First-principles data

r²SCAN run on AuInSn₃ in Cc, no. 9 finished: d_min(Sn–first shell) = 2.856 Å, largest Sn–ligand distance in the first coordination shell = 3.061 Å
GGA-PBE run on Ni₃Sn₄ in C2/m, no. 12 finished: d_min(Sn–first shell) = 2.555 Å, largest Sn–ligand distance in the first coordination shell = 2.986 Å